First-principles data

atomic H adsorbed on Ru(10-15) precovered with 1.2 dmpd per nm², 1.69 nm² cell, dmpd: 2,4-dimethylpentadienyl by rev-vdW-DF2 → d(H_ads–Ru_surf), shortest 1.80 Å
Cl-doped amorphous In-Ga-O (one Cl_O, In:Ga = 3:1) by DD-PBE0 (remark: a learned potential made the glass; not checked against measurements; the sites that gave a value needn't be typical; some of the neutral vacancies are shallow in r2SCAN, and may ionise in a larger cell) → standard deviation over sites of the Fermi level, counted upwards from the conduction band minimum, at which the ion takes two electrons and parts into a neutral O vacancy and a distant ion (charge +1) 0.26 eV
m-HfO2, zirconium–magnesium complex (Zr_Hf–Mg_Hf), charge -1, spin 1/2, about C1 symmetry, nucleus: O with 1 Zr at 1.97 Å, 1 Mg at 2.02 Å and 1 Hf at 2.07 Å, 2.77 Å from the atom with the most spin by PBEsol on HSE06 geometries (remark: this charge is never the stable one) → ¹⁷O isotropic hyperfine coupling constant -4.92 MHz, A_dip(¹⁷O) (A∥ = A_iso + 2A_dip) -7.92 MHz, ¹⁷O quadrupole coupling constant 1.10 MHz, Voronoi spin population of the atom 0.051 electrons
MoI3–I bond-breaking step MoI4* → MoI3* + I* on Si-terminated Mo3Si(110) with 3.7 N(CH3)2 nm⁻² preadsorbed, surface cell area 1.35 nm² by r2SCAN+rVV10//rev-vdW-DF2 (remark: the same calculation in rev-vdW-DF2 missed its lab check on clean surfaces' barriers; the layer rearranges into a higher form than its reference, and a lower one may exist; the barrier may be too high, as the path starts above the reactants' lowest state; the search may have missed a lower arrangement of the layer) → activation energy (Ea) relative to the adsorbed reactant state 1.23 eV
dissociation of adsorbed cyclo[CH(SiCl3)CHCHCHCH] into adsorbed Cp and adsorbed SiCl3 on Si/Ti-terminated C54 TiSi2(131), with axes a < b < c by RPBE//rev-vdW-DF2 → activation energy (Ea) relative to the adsorbed reactant state 0.31 eV, energy of the activated complex relative to the reactant in the gas phase 0.12 eV
gas-phase GaH2(hmds) → GaH2 + hmds, hmds: bis(trimethylsilyl)amido by B2GP-PLYP-D3(BJ)//ωB97X-D3(BJ) (remark: not checked against measurements) → 0 K bond dissociation energy 4.28 eV
dried non-crystalline SiO2 with strained, surface-exposed Si and free OH at an areal density of 1.4 nm⁻², C atom (bonded to H and 2 C; one of 5 alike) of intact adsorbed aniline, surface concentration Γ = 0.69 nm⁻² by r2SCAN ΔSCF on r2SCAN+rVV10 geometries (remark: not checked against measurements; one small patch, and a learned potential made the glass; the surface is metastable, as it has a lower form) → core-level C 1s binding-energy shift relative to C bonded to H and 2 C in gaseous aniline, a mean over 5 such atoms 0.77 eV, initial-state part of the C 1s shift (relative to C bonded to H and 2 C in gaseous aniline, a mean over 5 such atoms) 1.46 eV, final-state (screening) part of the C 1s shift (relative to C bonded to H and 2 C in gaseous aniline, a mean over 5 such atoms) -0.69 eV
Si diffusion along the Σ17 (530)[001] symmetric tilt grain boundary in bcc Mo by RPBE (remark: the same calculation in r2SCAN missed its lab check) → activation energy Q for diffusion parallel to [001], incl. any defect formation 1.82 eV, activation energy Q for diffusion parallel to [3-50], incl. any defect formation 2.43 eV, activation energy in the easiest direction minus the bulk value -1.97 eV, lowest grain-boundary diffusion activation energy relative to bulk, including the segregation energy -2.54 eV
monoclinic ZrO2, vanadium at the zirconium position, charge +2, spin 1/2, about C1 symmetry, nucleus: O with 1 V at 1.71 Å and 2 Zr at 2.28 to 2.45 Å, 2.6 Å from the atom with the most spin by r2SCAN on HSE06 geometries (remark: a lower, rearranged state exists; in a test radical the isotropic part was over 25% off the all-electron value) → ¹⁷O isotropic hyperfine coupling constant -4.85 MHz, A_dip(¹⁷O) (A∥ = A_iso + 2A_dip) -4.29 MHz
rock-salt CaO with 2 Ba for Ca in 16 formula units, one quasi-random cell, stress-free, space group Fmmm, pseudocubic axes a ≤ b ≤ c, single domain at 0 K and fixed strain by DFT (PBEsol) (remark: not checked against measurements) → large-signal permittivity along c over ±1 MV/cm 28.4, induced polarization along c at 1 MV/cm 2.42 μC/cm², energy-storage density W at E = 1 MV/cm (E ∥ c) 1.21 J/cm³
otherwise unpassivated InAs(110) surface, reaction Ga(CH3)2* → GaCH3* + CH3* (decomposition of an adsorbed fragment; the group's CH3 moves to a surface In atom that is bonded to its site, and its Ga atom bonds to a surface As atom that is two bonds from its site) at two bonded surface atoms (In-CH3 and As-Ga(CH3)2), 1.57 nm² surface cell by transition-state theory on rev-vdW-DF2//r2SCAN+rVV10 (remark: r2SCAN+rVV10 missed its lab check on barriers) → lg(k/s⁻¹) at 400 °C 5.6, lg(k/s⁻¹) at 550 °C 7.0, lg(k/s⁻¹) at 700 °C 7.9
InAl3P4 [P-43m], Mo on Al's site, an ordered alloy, in the growth that favours it most, with chemical potentials relative to the elements of -0.66 eV for Mo and -0.74 eV for Al by r2SCAN with HSE06 band edges (remark: not checked against measurements) → ΔEf(q = +2) with the Fermi energy at the VBM 1.39 eV, ΔEf(q = +1) with the Fermi energy at the VBM 1.49 eV, ΔEf(q = 0) with the Fermi energy at the VBM 2.87 eV, ΔEf(q = -1) with the Fermi energy at the VBM 5.01 eV, ΔEf(q = -2) with the Fermi energy at the VBM 7.84 eV, midgap formation energy 2.69 eV
the reaction CF3C(O)2CC(CF3)O* → CF3C(O)CC(CF3)O* + O* on Rh(100) by RPBE//rev-vdW-DF2 (remark: not checked against measurements) → ΔEr (each adsorbed species calculated separately) -0.80 eV
wet-etch reaction in which aqueous OH⁻ breaks the Si-Si bond of silicon modeled as a SiH(SiH3)2-SiH3 cluster, no explicit water beyond the model, etchant concentration 1 mol·L⁻¹, associative mechanism by ωB97M-V/SMD//B3LYP-D4 (remark: this method missed its lab check; with so few waters the separated reactants lie too high, so the etchant seems too reactive) → relative free energy of the product complex (PC) at 25 °C, with the sum of the isolated reactants set to zero -82.8 kJ mol⁻¹
theta-Al2O3, silicon–nitrogen complex (Si_Al–N_O), charge 0, at a 4-fold site of O, Cs symmetry, atom: the defect's Si, with 1 N and 3 O as neighbours by DFT (r2SCAN) → ωE (stiffest axis, all other atoms clamped) 671 1/cm, Einstein wavenumber along the intermediate principal axis (all other atoms fixed) 634 1/cm, Einstein wavenumber along the softest principal axis (all other atoms fixed) 578 1/cm
GaN(10-10), with one NH2 on each top Ga and one H on each top N, N atom (in CH5GaN; bonded to 2 H and Ga; accepting 2 H bonds from N) of the adsorbed product of the step N-GaMe2* + NH3 → N-GaMe(NH2)* + CH4 (earlier: GaMe3 binds at N-H and loses Me as CH4), coverage 1.01 per nm² by r2SCAN+rVV10 (remark: the product may have lower forms) → N-H bond distance 1.02 Å, N-Ga bond distance 1.92 Å, shortest H···acceptor distance among hydrogen bonds accepted from N 2.13 Å, height h above the top non-H atom of the adsorbate-free slab 0.8 Å